Calculated properties

At the LAK on r2SCAN geometries level, an O atom (bonded to 3 In at 2.07 to 2.16 Å) in reduced-density amorphous InGaZnO4 (ρ = 5.24 g cm⁻³) (defect-free, quenched sample 5) (remark: such values missed their lab check; a learned potential made the glass) shows a ¹⁷O C_Q of 4.02 MHz.